DD-PBE0 on HSE06 geometries predicts that Ru_i in α-aluminum(III) oxide [R-3c, no. 167] (charge state -1, total spin 1/2, approximate point group C1) (remark: this charge is never the stable one) has a total net spin on aluminum atoms of 0.05 electrons, a total net spin on oxygen atoms of 0.22 electrons and a total net spin on ruthenium atoms of 0.73 electrons.